Relaxed structures from a DFT study of interstitial Mn in InAl7N8 (Cm)

They can include metastable forms and reference structures, such as a clean host or a free molecule. Learned potentials proposed many of the starting structures, and made any amorphous part.

A periodic cell (Al28In4MnN32, charge +2, net moment 5 μB), relaxed in HSE06:
65
Lattice="-5.0701 6.3149 5.4776 5.0701 6.3149 -5.4776 -5.1002 6.3149 -5.4806" pbc="T T T"
Al -0.116 11.118 -8.104
N -0.684 9.46 -7.43
Al -2.586 9.46 -7.278
Al -2.503 12.662 -7.288
N -0.586 12.673 -7.258
N 1.964 6.339 -5.473
In 0.047 9.46 -5.466
N 2.145 9.46 -5.477
N -2.937 12.628 -5.471
In -5.04 12.659 -5.479
Al 0.046 6.333 -5.438
Al -5.083 9.46 -5.434
N -3.134 9.46 -5.447
N -2.704 15.775 -5.428
Al -2.512 7.878 -4.556
Al -2.512 11.042 -4.556
Al -2.299 14.1 -4.55
N -0.636 7.773 -4.484
Al 2.584 7.9 -4.523
N -5.714 7.964 -4.494
N -5.714 10.956 -4.494
N -0.636 11.147 -4.484
N -5.786 14.321 -4.434
N -5.786 17.229 -4.433
Mn -4.132 15.775 -4.096
N -3.182 4.68 -2.771
Al -5.075 7.892 -2.76
N -3.18 7.853 -2.762
Al -5.075 11.028 -2.76
N -3.18 11.067 -2.762
N -3.183 14.24 -2.771
Al 0.052 4.75 -2.668
N 1.953 4.757 -2.662
Al 0.001 7.866 -2.738
N 1.923 7.886 -2.712
Al 0.001 11.054 -2.738
Al -5.186 14.116 -2.627
N -5.698 9.46 -2.001
Al -2.61 9.46 -2.006
N -0.686 6.31 -1.946
N -0.681 9.46 -1.916
N -0.686 12.61 -1.946
Al -2.435 3.145 -1.797
N -0.535 3.145 -1.813
Al -2.57 6.297 -1.843
Al -7.602 9.46 -1.834
Al -7.573 12.572 -1.81
N -5.656 12.562 -1.78
Al -2.57 12.623 -1.843
Al -0.952 9.46 -0.109
Al -5.024 6.272 0.04
N -3.106 6.266 0.004
In -5.067 9.46 -0.033
N -2.854 9.46 -0.029
In -10.111 12.576 -0.001
N -8.007 12.607 0.007
Al -7.37 11.135 0.927
Al -2.486 4.705 0.954
N -5.529 7.746 1.036
Al -2.613 7.793 1.009
Al -2.613 11.127 1.009
N -5.529 11.174 1.036
N -3.147 4.719 2.766
N -3.117 7.848 2.816
Al -5.018 7.855 2.81

A periodic cell (Al28In4MnN32, net moment 3 μB), relaxed in HSE06:
65
Lattice="-5.0701 6.3149 5.4776 5.0701 6.3149 -5.4776 -5.1002 6.3149 -5.4806" pbc="T T T"
Al -0.005 11.061 -8.276
Al -2.36 9.444 -7.504
N -0.532 9.444 -7.543
Al 2.453 9.444 -7.385
Al -2.526 12.582 -7.286
N -0.613 12.573 -7.271
Al -2.648 15.759 -7.264
N -2.975 6.306 -5.456
In -5.085 6.454 -5.49
N -2.625 9.444 -5.502
In -0.108 9.444 -5.503
In -5.085 12.434 -5.489
N -2.975 12.582 -5.456
Al -0.064 12.626 -5.454
N 2.14 9.444 -5.427
N -3.182 15.759 -5.431
Al -2.465 7.855 -4.522
Al -2.466 11.033 -4.522
N -5.725 14.234 -4.537
Al -2.566 14.174 -4.538
N -5.725 17.284 -4.537
N -0.557 7.727 -4.429
Al 2.273 7.718 -4.418
N -0.557 11.16 -4.429
N -6.053 7.819 -4.262
N -6.054 11.069 -4.262
N 1.942 4.728 -2.775
Al -0.045 4.759 -2.751
Al -5.076 14.141 -2.798
N -3.199 4.726 -2.74
Al -5.148 7.866 -2.669
N -3.221 7.885 -2.749
Al -5.148 11.022 -2.669
N -3.221 11.002 -2.749
N -3.199 14.162 -2.74
Al -0.065 7.85 -2.646
N 1.812 7.835 -2.599
Al -0.065 11.038 -2.646
N -0.743 3.129 -1.974
N -0.761 6.284 -1.939
N -5.819 9.444 -1.915
N -0.76 12.604 -1.939
Al -2.635 6.296 -1.84
Al -2.547 9.444 -1.849
N -0.642 9.444 -1.807
Al -7.596 12.621 -1.809
N -5.683 12.629 -1.793
Al -2.634 12.591 -1.84
Mn 0.782 3.129 -0.855
N -3.221 6.337 -0.014
In -5.066 9.444 0.031
N -2.965 9.444 -0.014
Al -0.029 9.444 0.031
Al -5.134 12.577 0.024
N -3.22 12.55 -0.014
Al -1.027 3.129 0.404
Al -2.501 7.858 0.892
Al -7.636 11.029 0.939
Al -2.501 11.03 0.892
N -5.762 7.755 0.993
N -5.762 11.133 0.993
Al -2.797 4.855 1.059
Al -5.115 7.814 2.727
N -3.128 7.845 2.703
N -3.259 4.738 2.878

A periodic cell (Al28In4MnN32, net moment 1 μB), relaxed in HSE06 with forces of up to 0.10 eV/Å left:
65
Lattice="-5.0701 6.3149 5.4776 5.0701 6.3149 -5.4776 -5.1002 6.3149 -5.4806" pbc="T T T"
Al -0.095 11.123 -8.078
N -0.741 9.473 -7.368
Al -2.597 15.789 -7.366
Al -2.617 9.473 -7.26
Al -2.526 12.668 -7.278
N -0.619 12.698 -7.242
N -3.213 15.796 -5.641
In -5.044 6.298 -5.458
N 2.156 9.473 -5.457
In -5.046 12.646 -5.459
N -2.949 6.302 -5.446
Al 0.002 6.294 -5.416
N 1.961 6.28 -5.421
Al -5.089 9.471 -5.411
N -3.148 9.474 -5.418
In 0.055 9.472 -5.447
N -2.948 12.646 -5.444
N -0.643 7.772 -4.478
Al -2.524 7.883 -4.513
Al 2.57 7.88 -4.532
N -5.725 7.988 -4.462
N -5.724 10.954 -4.463
Al -2.524 11.063 -4.512
N -0.643 11.172 -4.477
Al -2.478 14.235 -4.512
N -5.666 14.356 -4.431
N -5.668 17.221 -4.43
Mn -3.964 15.785 -3.675
Al 0.014 4.756 -2.697
N 1.935 4.761 -2.682
Al -5.081 7.919 -2.72
N -3.174 7.906 -2.708
Al 0.001 7.864 -2.745
N 1.909 7.873 -2.747
Al -5.082 11.025 -2.72
N -3.174 11.038 -2.707
Al 0.003 11.081 -2.744
N -3.213 4.78 -2.602
Al -5.165 14.136 -2.598
N -3.213 14.162 -2.599
N -5.769 9.472 -1.959
N -0.683 6.324 -1.933
N -0.626 9.472 -1.912
N -0.683 12.62 -1.932
Al -2.428 3.159 -1.813
N -0.519 3.158 -1.785
Al -2.578 6.332 -1.801
Al -2.523 9.472 -1.849
Al -7.597 12.595 -1.802
N -5.69 12.561 -1.765
Al -2.578 12.611 -1.797
Al -0.08 9.477 -0.139
In -5.041 9.473 -0.005
N -2.915 9.473 0.013
Al -5.064 6.335 0.063
N -3.108 6.351 0.053
Al -2.499 4.752 0.945
N -5.684 7.797 1.036
Al -2.48 7.912 0.989
Al -7.553 11.022 0.955
Al -2.484 11.032 0.991
N -5.688 11.147 1.034
N -3.159 4.759 2.728
Al -5.053 7.873 2.784
N -3.133 7.873 2.793

A periodic cell (Al28In4MnN32, net moment 3 μB), relaxed in HSE06:
65
Lattice="-5.0701 6.3149 5.4776 5.0701 6.3149 -5.4776 -5.1002 6.3149 -5.4806" pbc="T T T"
Al -0.106 11.114 -8.126
N -0.727 9.472 -7.408
Al -2.623 15.788 -7.352
Al -2.615 9.473 -7.27
Al -2.524 12.664 -7.277
N -0.621 12.683 -7.258
N -3.26 15.796 -5.624
In 0.058 9.472 -5.481
In -5.046 12.655 -5.462
N -2.948 6.309 -5.443
Al 0.011 6.321 -5.431
N 1.949 6.297 -5.424
Al -5.069 9.473 -5.397
N -3.136 9.473 -5.42
N 2.161 9.474 -5.438
N -2.948 12.638 -5.443
N -0.64 7.789 -4.482
Al -2.518 7.891 -4.512
Al 2.574 7.88 -4.521
N -5.717 7.987 -4.462
N -5.717 10.959 -4.462
Al -2.518 11.055 -4.512
N -0.64 11.156 -4.482
Al -2.431 14.203 -4.519
N -5.746 14.327 -4.452
N -5.746 17.248 -4.452
Mn -3.765 15.781 -3.649
Al 0.026 4.762 -2.695
N 1.934 4.762 -2.677
Al -5.091 7.918 -2.716
N -3.18 7.913 -2.707
Al -0.003 7.87 -2.742
N 1.906 7.871 -2.739
Al -5.091 11.026 -2.716
N -3.18 11.032 -2.707
Al -0.004 11.075 -2.742
N -3.226 4.806 -2.586
Al -5.182 14.142 -2.645
N -3.23 14.138 -2.577
N -5.79 9.472 -1.951
N -0.684 6.323 -1.936
N -0.631 9.473 -1.9
N -0.685 12.623 -1.936
Al -2.367 3.157 -1.756
N -0.487 3.158 -1.769
Al -2.58 6.347 -1.791
Al -2.527 9.472 -1.847
Al -7.596 12.595 -1.8
N -5.693 12.574 -1.778
Al -2.58 12.597 -1.789
Al -0.144 9.474 -0.096
Al -5.06 6.309 0.045
In -5.052 9.472 -0.002
N -2.936 9.473 0.008
In -10.117 12.606 0.015
N -3.121 6.332 0.052
Al -2.495 4.751 0.957
N -5.648 7.773 1.026
Al -2.526 7.898 0.98
Al -2.526 11.047 0.981
Al -7.5 11.058 0.956
N -5.649 11.171 1.026
N -3.165 4.761 2.737
Al -5.044 7.868 2.782
N -3.136 7.868 2.8

A periodic cell (Al28In4MnN32, charge -3, net moment 2 μB), relaxed in HSE06 with forces of up to 0.27 eV/Å left:
65
Lattice="-5.0701 6.3149 5.4776 5.0701 6.3149 -5.4776 -5.1002 6.3149 -5.4806" pbc="T T T"
N -1.5 11.979 -9.112
Al -0.026 11.247 -8.117
N -0.923 9.586 -7.683
Al -2.377 12.529 -7.488
Al -2.762 9.49 -7.354
Al -2.525 15.725 -7.407
Al 2.485 9.413 -7.239
N -0.377 12.802 -7.068
Al -4.844 15.728 -5.716
In 0.075 9.387 -5.623
In -4.991 12.622 -5.567
N -2.966 15.666 -5.557
N -3.17 9.456 -5.476
N -2.89 12.571 -5.548
N 2.245 9.392 -5.357
Al -2.615 7.868 -4.552
Al -2.493 11.005 -4.577
Al -2.463 14.117 -4.569
Al 2.699 7.709 -4.499
N -0.741 7.775 -4.522
N -5.587 7.937 -4.55
N -5.683 10.965 -4.514
N -0.61 11.075 -4.498
N -5.713 14.303 -4.53
Mn -6.2 16.304 -4.193
Al -0.001 7.806 -2.838
Al -5.039 7.903 -2.768
Al -5.06 11.052 -2.776
N -3.171 14.191 -2.793
N -3.129 4.732 -2.666
Al -0.263 4.714 -2.694
N 1.917 7.836 -2.74
N -3.145 7.94 -2.708
N -3.149 11.015 -2.75
Al -0.004 11.021 -2.744
Al -5.088 14.294 -2.737
N 1.538 4.71 -2.569
N -0.781 6.344 -1.96
N -0.53 9.374 -1.97
N -5.724 9.488 -2.023
N -5.719 12.63 -1.909
Al -2.617 12.611 -1.856
N -0.737 12.576 -1.946
N -0.684 3.092 -1.805
Al -2.639 6.349 -1.785
Al -2.44 9.476 -1.809
Al -7.632 12.605 -1.826
Al -5.236 12.663 -0.06
N -3.334 12.673 -0.091
Al -0.026 3.124 0.009
In -5.093 9.422 -0.034
N -2.944 9.492 0.037
N -8.073 12.597 -0.009
N -3.08 6.281 0.099
In -0.113 12.164 0.098
Al -5.008 6.295 0.154
Al -7.695 11.009 0.93
Al -2.464 4.689 0.968
Al -2.513 7.87 0.976
N -5.774 11.137 0.959
N -5.675 7.768 1.075
Al -2.964 11.247 1.084
N -3.15 4.713 2.762
Al -5.124 7.835 2.832
N -3.218 7.831 2.773

A periodic cell (Al28In4MnN32, charge +5, net moment 2 μB), relaxed in HSE06 with forces of up to 0.13 eV/Å left:
65
Lattice="-5.0701 6.3149 5.4776 5.0701 6.3149 -5.4776 -5.1002 6.3149 -5.4806" pbc="T T T"
In -0.014 12.597 -10.908
Al -0.032 11.019 -8.195
N -0.726 9.476 -7.381
Al -2.621 9.453 -7.283
Al -2.48 12.587 -7.253
N -0.573 12.622 -7.288
Al -2.58 15.748 -7.272
N -2.993 6.303 -5.469
N -3.282 9.33 -5.502
In 0.034 9.426 -5.479
N -3.201 15.848 -5.465
Al -0.081 6.304 -5.354
N 2.145 9.472 -5.427
Al -5.15 15.815 -5.405
N 1.855 6.305 -5.315
N -2.929 12.551 -5.29
Al -3.47 10.859 -4.574
N -5.804 7.939 -4.455
Al -2.57 7.879 -4.506
N -5.498 10.917 -4.471
Al -2.727 14.371 -4.536
N -5.789 17.26 -4.45
N -0.686 7.819 -4.42
Al 2.508 7.871 -4.427
N -0.442 11.252 -4.376
N -5.716 14.343 -4.413
Mn -1.635 12.366 -3.743
N -3.198 4.705 -2.704
Al -0.004 4.727 -2.695
Al -5.089 7.898 -2.733
N -3.187 7.923 -2.704
Al 0.004 7.862 -2.691
N -3.082 11.11 -2.741
Al -5.113 14.225 -2.671
N -3.165 14.177 -2.695
N 1.899 4.737 -2.635
N 1.911 7.844 -2.615
Al -5.18 11.052 -2.608
Al 0.162 10.942 -2.546
N -0.7 6.295 -1.972
N -0.782 12.571 -2.023
Al -2.582 6.307 -1.878
N -5.767 9.45 -1.92
N -0.619 3.118 -1.845
Al -2.512 3.17 -1.819
Al -2.47 9.441 -1.805
N -0.564 9.441 -1.765
N -5.633 12.638 -1.755
Al -7.561 12.65 -1.792
Al -2.773 12.669 -1.595
Al -4.9 6.366 -0.124
Al -0.144 3.002 -0.038
N -3.03 6.31 0.033
In -0.091 6.421 -0.046
In -5.073 9.467 0.029
N -2.986 9.461 0.028
Al -2.448 4.721 0.965
N -5.831 7.635 1.049
Al -2.5 7.918 0.988
Al -2.559 11.03 1.033
Al -7.629 11.066 0.98
N -5.756 11.113 1.049
N -3.053 4.739 2.775
Al -5.031 7.905 2.796
N -3.163 7.856 2.766

A periodic cell (Al28In4MnN32, charge +7), relaxed in HSE06 with forces of up to 0.23 eV/Å left:
65
Lattice="-5.0701 6.3149 5.4776 5.0701 6.3149 -5.4776 -5.1002 6.3149 -5.4806" pbc="T T T"
Al 0.127 11.192 -8.182
N -0.676 9.452 -7.558
Al -2.608 15.777 -7.353
Al -2.519 12.626 -7.3
N -0.607 12.617 -7.297
Al -3.329 9.466 -7.157
Al -4.959 15.813 -5.606
In -5.088 6.327 -5.485
N -2.986 6.309 -5.453
Al -0.065 6.333 -5.455
N 1.88 6.371 -5.496
N 2.13 9.454 -5.484
In -5.091 12.595 -5.49
N -2.989 12.618 -5.453
Al -0.099 12.551 -5.481
N -3.099 15.781 -5.463
In 0.005 9.46 -5.447
Al -5.211 9.464 -5.304
N -3.264 9.465 -5.344
Al -2.49 14.197 -4.556
N -0.694 7.79 -4.493
Al -2.591 7.903 -4.487
Al 2.508 7.877 -4.517
Al -2.583 11.029 -4.481
N -0.701 11.115 -4.49
N -5.777 7.936 -4.426
N -5.784 10.987 -4.42
N -5.76 14.422 -4.394
N -5.801 17.136 -4.407
Mn -6.537 15.69 -3.543
Al -0.013 11.052 -2.751
N -3.101 4.7 -2.727
N 1.954 4.682 -2.746
Al -0.066 4.79 -2.746
N 1.9 7.849 -2.722
Al -5.099 7.904 -2.695
N -3.176 7.897 -2.667
Al -0.021 7.873 -2.741
Al -5.09 11.014 -2.694
N -3.173 11.013 -2.661
N -3.079 14.218 -2.733
Al -4.907 14.024 -2.642
N -5.787 9.452 -1.956
N -0.691 6.328 -1.931
N -0.687 12.587 -1.931
N -0.421 3.148 -1.778
Al -2.444 3.152 -1.817
Al -2.579 6.317 -1.826
Al -2.481 9.454 -1.811
N -0.563 9.461 -1.828
Al -7.572 12.596 -1.821
N -5.668 12.598 -1.799
Al -2.569 12.594 -1.821
N -3.216 6.206 -0.031
In -5.112 9.494 -0.031
N -2.902 9.449 0.144
Al -3.018 7.737 0.88
Al -7.575 11.049 0.937
Al -2.746 11.184 0.886
Al -2.567 4.724 0.969
N -5.632 7.755 0.986
N -5.695 11.168 0.997
N -3.093 7.916 2.742
N -3.177 4.751 2.764
Al -5.169 7.823 2.759

A periodic cell (Al28In4MnN32, charge +7), relaxed in HSE06 with forces of up to 0.21 eV/Å left:
65
Lattice="-5.0701 6.3149 5.4776 5.0701 6.3149 -5.4776 -5.1002 6.3149 -5.4806" pbc="T T T"
Al 0.118 11.193 -8.178
N -0.533 9.456 -7.556
Al -2.493 12.623 -7.34
N -0.6 12.622 -7.28
Al -2.615 15.773 -7.333
Al -3.459 9.456 -7.13
Al -5.032 15.777 -5.551
N -2.964 6.324 -5.468
Al -0.067 6.346 -5.465
In 5.039 6.315 -5.476
N 1.878 6.403 -5.514
In 0.031 9.46 -5.453
N 2.164 9.456 -5.477
N -2.965 12.592 -5.47
Al -0.069 12.569 -5.468
N -3.155 15.772 -5.468
Al -5.217 9.458 -5.266
N -3.28 9.457 -5.329
Al -2.528 14.225 -4.552
N -0.703 7.795 -4.496
Al -2.583 7.924 -4.464
Al 2.516 7.884 -4.505
Al -2.586 10.991 -4.463
N -0.708 11.124 -4.496
N -5.76 7.927 -4.396
N -5.758 10.99 -4.396
N -5.829 14.373 -4.393
N -5.823 17.175 -4.397
Mn -6.751 15.765 -3.488
N 1.985 4.646 -2.765
Al -0.07 4.798 -2.779
N -3.095 4.698 -2.732
N 1.895 7.845 -2.724
Al -5.084 7.907 -2.657
N -3.17 7.9 -2.651
Al -0.011 7.887 -2.744
Al -5.082 11.009 -2.658
Al -0.01 11.033 -2.744
Al -4.948 14.036 -2.692
N -3.091 14.218 -2.732
N -3.17 11.013 -2.649
N -0.665 6.324 -1.938
N -5.796 9.458 -1.938
Al -7.563 12.609 -1.86
N -0.666 12.594 -1.939
Al -2.448 3.146 -1.816
N -0.383 3.144 -1.785
Al -2.576 6.309 -1.839
Al -2.468 9.456 -1.801
N -0.569 9.459 -1.819
N -5.669 12.605 -1.801
Al -2.575 12.606 -1.838
N -3.193 6.193 -0.038
In -0.037 6.29 0.005
In -5.077 9.461 -0.012
N -2.906 9.46 0.156
Al -2.733 7.692 0.828
Al -2.716 11.223 0.832
Al -7.601 11.005 0.928
Al -2.552 4.714 0.974
N -5.718 7.749 0.972
N -5.723 11.171 0.973
Al -5.146 7.807 2.702
N -3.082 7.953 2.712
N -3.176 4.757 2.753

A periodic cell (Al28In4MnN32, charge -2, net moment 3 μB), relaxed in HSE06:
65
Lattice="-5.0701 6.3149 5.4776 5.0701 6.3149 -5.4776 -5.1002 6.3149 -5.4806" pbc="T T T"
Al -0.005 11.077 -8.334
N -0.542 9.444 -7.613
Al -2.372 9.444 -7.534
Al 2.473 9.444 -7.382
Al -2.512 12.596 -7.286
N -0.595 12.558 -7.267
Al -2.653 15.759 -7.24
In -5.008 6.746 -5.566
In -0.125 9.444 -5.563
In -5.008 12.141 -5.567
N -2.595 9.444 -5.549
Al -5.12 15.759 -5.453
N 2.122 9.444 -5.438
N -2.858 12.63 -5.45
Al -0.098 12.623 -5.44
N -3.167 15.759 -5.411
Al -2.481 7.851 -4.555
Al -2.481 11.037 -4.555
N -5.666 14.156 -4.612
N -5.665 17.362 -4.612
Al -2.536 14.185 -4.523
Al 2.198 7.731 -4.398
N -0.542 7.758 -4.431
N -0.542 11.13 -4.431
N -6.181 7.821 -4.129
N -6.18 11.067 -4.129
Al -5.075 14.125 -2.857
N 1.984 4.745 -2.81
N -3.247 7.897 -2.764
N -3.247 10.991 -2.763
N -3.205 4.717 -2.739
Al -0.028 4.78 -2.704
N -3.205 14.171 -2.738
N 1.76 7.844 -2.558
Al -5.171 7.868 -2.633
Al -0.102 7.856 -2.626
Al -5.171 11.02 -2.633
Al -0.102 11.032 -2.626
N -0.742 3.129 -2.05
N -0.825 6.316 -1.971
N -0.825 12.572 -1.971
Al -2.557 9.444 -1.856
Al -2.662 6.297 -1.846
N -5.811 9.444 -1.839
N -0.666 9.444 -1.806
Al -7.582 12.606 -1.808
N -5.665 12.645 -1.789
Al -2.662 12.591 -1.846
Mn 0.744 3.129 -0.84
N -3.249 6.33 -0.02
N -2.916 9.444 -0.011
N -7.928 12.572 0.028
Al -5.168 12.58 0.038
N -3.249 12.558 -0.02
In -5.013 9.444 0.093
Al -1.028 3.129 0.503
Al -2.437 7.819 0.86
Al -2.437 11.069 0.86
N -5.726 7.76 1.024
Al -7.606 11.018 0.955
N -5.726 11.128 1.024
Al -2.872 4.842 1.08
N -3.086 7.828 2.668
Al -5.098 7.793 2.774
N -3.31 4.729 2.919

A periodic cell (Al28In4MnN32, charge +5, net moment 4 μB), relaxed in HSE06 with forces of up to 0.18 eV/Å left:
65
Lattice="-5.0701 6.3149 5.4776 5.0701 6.3149 -5.4776 -5.1002 6.3149 -5.4806" pbc="T T T"
Al 0.123 11.101 -8.162
N -0.575 9.443 -7.542
Al -2.49 12.596 -7.297
N -0.587 12.589 -7.289
Al -2.614 15.758 -7.314
Al -3.403 9.443 -7.102
N -2.989 6.3 -5.46
Al -0.078 6.327 -5.46
N 1.866 6.389 -5.511
In -0.053 9.443 -5.495
N 2.123 9.443 -5.483
In -5.09 12.592 -5.465
N -2.989 12.585 -5.46
Al -0.078 12.558 -5.46
Al -5.04 15.757 -5.515
N -3.148 15.757 -5.455
In -5.09 18.923 -5.466
Al -5.231 9.442 -5.264
N -3.284 9.443 -5.303
Al -2.512 14.18 -4.552
N -0.686 7.779 -4.468
Al -2.577 7.871 -4.471
Al 2.495 7.874 -4.5
Al -2.577 11.014 -4.471
N -0.686 11.106 -4.468
N -5.794 7.916 -4.411
N -5.794 10.97 -4.411
N -5.841 14.359 -4.392
N -5.841 17.156 -4.392
Mn -6.798 15.758 -3.468
N 1.968 4.637 -2.759
Al -0.066 4.78 -2.76
N -3.083 4.689 -2.734
N 1.902 7.826 -2.702
Al -5.102 7.879 -2.676
N -3.174 7.882 -2.655
Al -0.013 7.863 -2.724
Al -5.102 11.006 -2.676
N -3.173 11.003 -2.655
Al -0.013 11.023 -2.724
Al -4.947 14.1 -2.685
N -3.083 14.196 -2.734
N -0.68 6.307 -1.926
N -5.786 9.443 -1.938
N -0.681 12.578 -1.926
Al -2.456 3.128 -1.832
N -0.392 3.128 -1.767
Al -2.573 6.281 -1.842
Al -2.478 9.443 -1.801
N -0.566 9.443 -1.803
Al -7.561 12.604 -1.819
N -5.657 12.611 -1.811
Al -2.573 12.604 -1.842
N -3.204 6.181 -0.033
In -5.076 9.443 -0.005
N -2.914 9.443 0.137
Al -2.703 7.673 0.823
Al -2.702 11.213 0.823
Al -7.583 11.02 0.926
Al -2.575 4.697 0.978
N -5.7 7.738 0.985
N -5.7 11.147 0.984
Al -5.136 7.79 2.717
N -3.103 7.933 2.718
N -3.168 4.745 2.775

A periodic cell (Al28In4MnN32, charge +7, net moment 4 μB), relaxed in HSE06 with forces of up to 0.13 eV/Å left:
65
Lattice="-5.0701 6.3149 5.4776 5.0701 6.3149 -5.4776 -5.1002 6.3149 -5.4806" pbc="T T T"
Al 0.034 11.079 -8.176
N -0.783 9.421 -7.512
Al -2.582 15.801 -7.367
Al -2.514 12.65 -7.308
N -0.627 12.602 -7.338
Al -2.789 9.529 -7.09
Al -4.909 15.843 -5.612
In 5.028 6.297 -5.463
N -2.975 6.362 -5.451
Al 0.006 6.353 -5.488
N 1.916 6.393 -5.487
N 2.114 9.449 -5.473
In 0.036 9.465 -5.501
Al -0.15 12.481 -5.54
In -5.035 12.601 -5.487
N -3.037 15.803 -5.459
Al -5.154 9.502 -5.386
N -2.924 12.642 -5.444
N -3.225 9.491 -5.331
Al 2.535 7.907 -4.501
N -0.712 11.066 -4.462
Al -2.452 14.204 -4.534
N -0.716 7.78 -4.439
Al -2.632 7.945 -4.421
N -5.713 7.979 -4.431
N -5.766 10.993 -4.438
Al -2.583 11.05 -4.437
N -5.543 14.419 -4.4
N -5.826 17.121 -4.446
N -3.17 4.709 -2.715
N 1.936 4.715 -2.724
Al -0.015 4.783 -2.68
Al -5.07 7.897 -2.666
Al 0.011 7.883 -2.68
N 1.911 7.878 -2.722
Al -5.069 11.026 -2.715
Al 0.021 11.051 -2.74
N -3.051 14.222 -2.725
N -3.175 7.913 -2.626
N -3.163 11.023 -2.626
Al -4.907 14.112 -2.591
N -5.777 9.473 -1.978
N -0.7 6.341 -1.914
Al -7.551 12.629 -1.866
N -0.645 12.619 -1.94
Al -2.458 3.182 -1.815
N -0.536 3.189 -1.776
Al -2.597 6.303 -1.804
Al -2.459 9.454 -1.772
N -0.546 9.479 -1.816
N -5.647 12.619 -1.792
Al -2.545 12.608 -1.828
N -3.27 6.17 -0.033
In -5.18 9.599 -0.049
N -2.919 9.418 0.179
Al -3.443 7.71 0.877
Al -2.695 11.225 0.922
Al -2.541 4.736 0.966
N -5.477 7.772 0.993
Al -7.609 11.068 0.997
N -5.721 11.267 1.042
Mn -1.634 9.224 1.729
N -3.055 7.974 2.713
N -3.159 4.781 2.765
Al -5.142 7.921 2.849

A periodic cell (Al28In4MnN32, charge +3, net moment 2 μB), relaxed in HSE06:
65
Lattice="-5.0701 6.3149 5.4776 5.0701 6.3149 -5.4776 -5.1002 6.3149 -5.4806" pbc="T T T"
Al -0.1 11.217 -8.096
N -0.587 9.46 -7.552
Al -2.56 9.46 -7.322
Al -2.512 12.669 -7.286
Al -2.62 15.774 -7.27
N -0.596 12.715 -7.237
N 1.98 6.318 -5.468
N -3.1 9.46 -5.483
In 0.054 9.46 -5.506
N 2.146 9.46 -5.474
In -5.035 12.623 -5.5
N -2.943 12.625 -5.473
Al 0.038 6.299 -5.422
Al -5.067 9.46 -5.443
N -3.028 15.775 -5.309
Al -2.506 7.88 -4.564
Al -2.506 11.04 -4.564
N -0.627 7.774 -4.516
Al 2.582 7.903 -4.515
N -5.712 7.976 -4.483
N -5.713 10.943 -4.483
N -0.627 11.146 -4.516
Al -2.374 14.118 -4.544
N -5.674 14.338 -4.434
N -5.674 17.211 -4.433
Mn -4.274 15.775 -3.854
N -3.214 4.646 -2.779
N -3.187 7.868 -2.762
Al 0.001 7.857 -2.767
N -3.187 11.052 -2.762
Al 0.001 11.063 -2.767
N -3.214 14.274 -2.78
Al 0.055 4.739 -2.691
N 1.979 4.757 -2.692
Al -5.094 7.928 -2.741
N 1.911 7.884 -2.704
Al -5.094 10.992 -2.741
Al -5.17 14.018 -2.618
N -0.694 6.301 -1.966
Al -2.566 9.46 -2
N -0.651 9.46 -1.952
N -0.694 12.619 -1.966
N -5.778 9.46 -1.928
Al -2.418 3.145 -1.782
N -0.523 3.145 -1.815
Al -2.573 6.313 -1.844
N -5.665 12.52 -1.76
Al -7.582 12.566 -1.809
Al -2.573 12.607 -1.844
Al -0.794 9.46 -0.142
N -3.09 6.287 0.01
In -4.982 9.46 -0.017
N -2.773 9.46 -0.031
In -10.105 12.611 -0.022
N -8.013 12.61 0.004
Al -5.032 6.306 0.055
Al -7.445 11.117 0.934
Al -2.488 4.702 0.963
N -5.593 7.782 1.028
Al -2.541 7.815 0.993
N -5.593 11.138 1.028
Al -2.541 11.105 0.993
N -3.159 4.72 2.774
N -3.091 7.849 2.786
Al -5.015 7.866 2.787

A periodic cell (Al28In4MnN32, charge +3, net moment 4 μB), relaxed in HSE06 with forces of up to 0.13 eV/Å left:
65
Lattice="-5.0701 6.3149 5.4776 5.0701 6.3149 -5.4776 -5.1002 6.3149 -5.4806" pbc="T T T"
Al -0.112 11.213 -8.106
N -0.577 9.46 -7.553
Al -2.562 9.46 -7.323
Al -2.514 12.667 -7.284
Al -2.609 15.775 -7.286
N -0.6 12.712 -7.242
N 1.972 6.332 -5.47
N -3.099 9.46 -5.483
In 0.053 9.46 -5.505
N 2.144 9.46 -5.473
In -5.038 12.629 -5.5
N -2.942 12.625 -5.47
Al 0.044 6.313 -5.43
Al -5.066 9.46 -5.44
N -2.954 15.775 -5.306
Al -2.508 7.882 -4.565
Al -2.508 11.037 -4.565
N -0.631 7.777 -4.511
Al 2.582 7.906 -4.514
N -5.713 7.976 -4.486
N -5.713 10.944 -4.486
N -0.631 11.143 -4.511
Al -2.336 14.089 -4.53
N -5.725 14.318 -4.447
N -5.725 17.232 -4.447
Mn -4.197 15.775 -3.888
N -3.194 4.679 -2.768
N -3.189 7.867 -2.763
Al -0.003 7.861 -2.759
N -3.189 11.052 -2.763
Al -0.003 11.059 -2.759
N -3.194 14.24 -2.768
Al 0.058 4.743 -2.686
N 1.975 4.757 -2.686
Al -5.094 7.923 -2.746
N 1.91 7.884 -2.701
Al -5.094 10.997 -2.746
Al -5.182 14.022 -2.628
N -0.69 6.302 -1.966
Al -2.581 9.46 -2.008
N -0.69 12.617 -1.966
N -5.773 9.46 -1.936
N -0.662 9.46 -1.939
Al -2.406 3.145 -1.77
N -0.52 3.145 -1.813
Al -2.569 6.314 -1.84
N -5.67 12.523 -1.764
Al -7.585 12.567 -1.807
Al -2.569 12.606 -1.84
Al -0.874 9.46 -0.132
Al -5.026 6.291 0.048
N -3.098 6.273 0.007
In -4.996 9.46 -0.02
N -2.804 9.46 -0.029
In -10.108 12.606 -0.022
N -8.012 12.61 0.007
Al -7.406 11.146 0.947
Al -2.488 4.699 0.963
N -5.566 7.771 1.027
Al -2.565 7.796 0.994
N -5.566 11.149 1.027
Al -2.565 11.124 0.993
N -3.16 4.721 2.776
N -3.095 7.848 2.792
Al -5.012 7.862 2.792
